zinc-blende ZnS (space group F-43m), +1% uniaxial strain along [001] | r²SCAN+D4 | lowest optical phonon at the zone centre (negative if imaginary) 276.8 cm⁻¹ | mean electronic relative permittivity 5.433 | long-wavelength refractive index (mean over directions) 2.331 | birefringence (extraordinary less ordinary index) 0.011; vs lab value: unstrained ZnS (cubic, F-43m): electronic permittivity = 5.1 (298 K); unstrained ZnS (sphalerite, F-43m): refractive index = 2.368 (visible); unstrained ZnS (wurtzite, P63mc): size of the birefringence = 0.004 (single crystal, at 1400 nm)
SrZn$_2$SiAs (space group I4mm) | PET-OMAD-S (machine-learned potential) | lowest optical phonon at the zone centre (negative if imaginary) 67.93 cm⁻¹